bare m-ZrO2(-111) surface, surface Zr atom (bonded to 6 O, and to N of the adsorbate; 0.9 Å below the adsorbate-free surface's top heavy atom; one of 2 alike) beside intact adsorbed HfCp(NMe2)3, coverage 0.75 per nm² by HSE06 ΔSCF on r2SCAN+rVV10 geometries (remark: its lab check passed, but had no case like this; less sure for a transition metal in a compound) -> Zr 3d5/2 CLS relative to the substrate component -0.31 eV